Computed values

* MgZrAl intermetallic, slab cut parallel to the (10-10) plane, thickness ≈ 14 Å, indices referred to the ordered cell: LDA vacuum work function 4.1 eV
* Nb8CN3 (P-3m1), neutral C-on-N antisite (site 2 of 2), 48-atom cell, from the pure elements: r2SCAN formation energy 0.7 eV
* manganese nickel nitride (MnNiN$_2$) (I-42d), Fe$_\text{Ni}$, 1/8 substitution: r2SCAN substitutional energy -0.4 eV
* MgTa$_4$Rh$_5$ intermetallic (P4/mmm), (110) surface, 8.2 Å thick film: r²SCAN+SOC (remark: doubtful: it includes the strain energy of another functional's geometry) surface energy σ 2.4 J m-2